CH$_2$* → CH* + H* on Mo(110) | r²SCAN+rVV10//rev-vdW-DF2 (remark: not checked against measurements) | reaction energy (each species adsorbed separately): -0.85 eV
the reaction CCCCO* → CCC* + CO* on Ru(10-11) | rev-vdW-DF2 (remark: not checked against measurements) | reaction energy (each species adsorbed separately): -0.85 eV
amorphous SiO$_2$ surface bearing 4.1 OH groups per nm², reaction O-H* + Ru(acac)2(CO)2 → O-Ru(acac)(CO)2* + Hacac (Ru(acac)2(CO)2 = bis(acetylacetonato)dicarbonylruthenium), slab cell with a surface area of 1.45 nm² | r²SCAN+rVV10 (remark: not checked against measurements; one patch of a glass that a learned potential made; the slab has a lower form) | reaction energy (from the separated reactants to the adsorbed products): -0.94 eV | reaction energy (from the separated reactants to the separated products): 1.05 eV | reaction energy (from the separated reactants to the separated products, with the surface annealed): 0.81 eV | desorption energy of the gaseous product: 2.00 eV